Crystal & Symmetry & System & Method & Result \\
\hline
orthorhombic Mo2AlSiGe2 & No. 38 & - & HSE06 & calculated band-gap energy 0.00 eV \\
monoclinic Cu2HgGeS3Se & No. 8 & (010) slab, 3.9 Å film & HSE06 & EA 4.19 eV \\
Ta3WMo & C2/m & - & SevenNet-0 (machine-learned potential) & lowest zone-centre optic mode frequency (negative when imaginary) 69.43 cm⁻¹ \\
LaAuO & P4/nmm & (101) surface, 14.1 Å film & HSE06 & EA 3.40 eV \\